DFT results

Task: estimate the rVV10 result for C16H4Cl4N4 in P-1 (+0.5% biaxial strain in the (010) plane) (remark: doubtful).
Answer: mean electron effective mass 4.53 electron masses

Q: What does rev-vdW-DF2 give for NbW7 in P4/mmm?
A: The density of states within about 0.2 eV of the Fermi level is 0.383 states/eV per atom.

Task: estimate the MACE-MPA-0 (machine-learned potential) result for Ag$_{8}$In$_{5}$Ni in Amm2.
Answer: lowest optical phonon at the zone centre (negative if imaginary) 17.99 cm⁻¹

Q: What does r2SCAN+SOC give for Ag$_{5}$Cu$_{3}$ in P2/m (-0.8% equibiaxial strain in (001))?
A: The density of states within about 0.2 eV of the Fermi level is 0.289 states/eV per atom.